Calculated properties

We ran GGA-PBEsol on an isolated sheet of BiSbI6 (+1.6% equibiaxial in-plane strain) and found that its strain energy is 1.267 meV per atom and its average in-plane stress σ2D (+ tensile, − compressive) is 0.222 N/m. We ran MACE-MPA-0 (machine-learned potential) on Al3GaIn2N6 in Cm, No. 8 (under biaxial strain of -2.4% in the (001) plane) and found that its strain energy is 13.50 meV per atom and its average of the two in-plane principal stresses (tension taken as positive) is -7.508 GPa. We ran MACE-MPA-0 (machine-learned potential) on Al3GaZn2O8 in Cm, No. 8 (biaxially strained by -4.5% in the (010) plane, cell otherwise fixed) and found that its strain energy is 59.17 meV per atom and its average of the two in-plane principal stresses (tension taken as positive) is -22.46 GPa. When GaInSb2 in P3m1, No. 156 (under uniaxial strain of -1% in the [1-100] direction) is calculated with GGA-PBE, the strain energy is 0.633 meV per atom and the longitudinal stress in uniaxial tension (+) or compression (−) is -0.581 GPa. When WPO5 in Pnma, No. 62 (under uniaxial strain of +1% in the [010] direction) is calculated with GGA-PBEsol, the strain energy is 0.588 meV per atom and the longitudinal stress in uniaxial tension (+) or compression (−) is 1.542 GPa. We ran GGA-PBE on SnPbSeTe in P4/mmm, No. 123 (under uniaxial strain of +1.5% in the [100] direction) and found that its strain energy is 1.050 meV per atom and its longitudinal stress in uniaxial tension (+) or compression (−) is 0.756 GPa. When Zr2N2O in P1, No. 1 (under uniaxial strain of -4.5% in the [001] direction, other dimensions fixed) is calculated with CHGNet 0.3.0 (machine-learned potential), the strain energy is 15.05 meV per atom and the longitudinal stress in uniaxial tension (+) or compression (−) is -8.473 GPa. We ran GGA-PBEsol on WMg in Cmmm, No. 65 (under biaxial strain of -2% in the (010) plane) (remark: doubtful) and found that its strain energy is 11.72 meV per atom. When Zr2Hf3O10 in I4/mmm, No. 139 (under biaxial strain of +3% in the (001) plane) is calculated with r²SCAN (remark: doubtful: two programs disagree under PBEsol), the strain energy is 37.06 meV per atom. We ran vdW-DF-C09 on α-AlLiO2 (under uniaxial strain of +0.8% in the [1-100] direction) and found that its strain energy is 0.607 meV per atom and its longitudinal stress in uniaxial tension (+) or compression (−) is 2.924 GPa. When NdMg in P4/mmm, No. 123 (under biaxial strain of +1% in the (001) plane) is calculated with PET-OMat-S (machine-learned potential), the strain energy is 0.621 meV per atom and the average of the two in-plane principal stresses (tension taken as positive) is 0.344 GPa. We ran GGA-PBEsol on GeSi3 in P-4m2, No. 115 (under biaxial strain of -1% in the (100) plane) and found that its strain energy is 2.603 meV per atom and its average of the two in-plane principal stresses (tension taken as positive) is -2.017 GPa. When CoCuBaAs2 in I-4m2, No. 119 (under biaxial strain of -2% in the (001) plane) is calculated with MACE-MPA-0 (machine-learned potential), the strain energy is 3.273 meV per atom and the average of the two in-plane principal stresses (tension taken as positive) is -1.263 GPa. When Bi8Se3S in P3m1, No. 156 (under uniaxial strain of +0.8% in the [0001] direction) is calculated with GFN1-xTB (tight binding) (remark: doubtful: it relaxed to a cell whose proportions differ from the given one's by over 8%), the strain energy is 0.122 meV per atom and the longitudinal stress in uniaxial tension (+) or compression (−) is 0.218 GPa. We ran CHGNet 0.3.0 (machine-learned potential) on Dy2O2Te in I4/mmm (+1.5% biaxial strain in the (001) plane, other dimensions held) and found that its strain energy is 5.692 meV per atom and its average of the two in-plane principal stresses (tension taken as positive) is 3.162 GPa. We ran WC on AlLiS2 in P3m1, No. 156 (under biaxial strain of -3% in the (0001) plane) and found that its strain energy is 13.20 meV per atom and its average of the two in-plane principal stresses (tension taken as positive) is -3.542 GPa. We ran GGA-PBEsol on scheelite NbLaO4 (biaxially strained by +3% in the (001) plane, cell otherwise fixed) (remark: doubtful) and found that its strain energy is 21.86 meV per atom. When W2MoO9 in P-3m1 (+2.4% biaxial strain in the (11-20) plane) is calculated with PET-OMat-S (machine-learned potential), the strain energy is 19.39 meV per atom and the average of the two in-plane principal stresses (tension taken as positive) is 8.758 GPa. When cubic PbCsBr3 (under biaxial strain of +3% in the (111) plane) is calculated with PET-OMat-S (machine-learned potential), the strain energy is 4.469 meV per atom and the average of the two in-plane principal stresses (tension taken as positive) is 0.565 GPa. When GaInN2 in P3m1, No. 156 (under uniaxial strain of -2% in the [11-20] direction) is calculated with PBE+D3, the strain energy is 3.234 meV per atom and the longitudinal stress in uniaxial tension (+) or compression (−) is -3.698 GPa. When Sr2PbTi3O9 in P4/mmm (+1% biaxial strain in the (001) plane) is calculated with r²SCAN, the strain energy is 2.498 meV per atom and the average of the two in-plane principal stresses (tension taken as positive) is 3.585 GPa. When SnGe2N4 in Imma, No. 74 (under biaxial strain of +0.75% in the (001) plane) is calculated with PET-MAD-S 1.6 (machine-learned potential), the strain energy is 1.351 meV per atom and the average of the two in-plane principal stresses (tension taken as positive) is 2.610 GPa. When 2H-SiC in P63mc (-1.5% biaxial strain in the (0001) plane) is calculated with GGA-PBEsol, the strain energy is 9.312 meV per atom and the average of the two in-plane principal stresses (tension taken as positive) is -9.609 GPa. We ran EAM (force field) on PdCo2Fe in P4mm, No. 99 (biaxially strained by +3.6% in the (110) plane, cell otherwise fixed) and found that its strain energy is 33.62 meV per atom and its average of the two in-plane principal stresses (tension taken as positive) is 11.25 GPa. We ran MACE-MPA-0+D3(BJ) (machine-learned potential) on AlGa2P2N in P3m1, No. 156 (under biaxial strain of -1% in the (11-20) plane) and found that its strain energy is 1.943 meV per atom and its average of the two in-plane principal stresses (tension taken as positive) is -1.853 GPa. When Ge2SiN4 in I-42d, No. 122 (under biaxial strain of +2% in the (001) plane) is calculated with GGA-PBE, the strain energy is 7.722 meV per atom and the average of the two in-plane principal stresses (tension taken as positive) is 5.692 GPa. When Ti2ZrN3 in P-3m1, No. 164 (under biaxial strain of +1.5% in the (10-10) plane) is calculated with PET-OMat-S (machine-learned potential), the strain energy is 6.622 meV per atom and the average of the two in-plane principal stresses (tension taken as positive) is 6.732 GPa. When Bi3Ba4 in I-43d, No. 220 (under biaxial strain of -1.5% in the (111) plane) is calculated with GGA-PBEsol, the strain energy is 2.784 meV per atom and the average of the two in-plane principal stresses (tension taken as positive) is -0.675 GPa. We ran PET-MAD-S 1.6 (machine-learned potential) on Ti2ZrBa3O9 in Cmm2, No. 35 (under biaxial strain of -0.8% in the (100) plane) and found that its strain energy is 1.539 meV per atom and its average of the two in-plane principal stresses (tension taken as positive) is -2.270 GPa. When Mo2W3Si10 in C2/m, No. 12 (under uniaxial strain of +2% in the [010] direction) is calculated with SevenNet-0 (machine-learned potential), the strain energy is 2.633 meV per atom and the longitudinal stress in uniaxial tension (+) or compression (−) is 3.036 GPa. When an isolated sheet of MoSeTe (-1.5% equibiaxial in-plane strain) is calculated with CHGNet 0.3.0 (machine-learned potential), the strain energy is 3.043 meV per atom and the average in-plane stress σ2D (+ tensile, − compressive) is -1.008 N/m. We ran rigid-ion Morse (force field) on GeSi3O8 in Immm, No. 71 (under biaxial strain of +1.5% in the (010) plane) and found that its strain energy is 6.999 meV per atom and its average of the two in-plane principal stresses (tension taken as positive) is 8.464 GPa.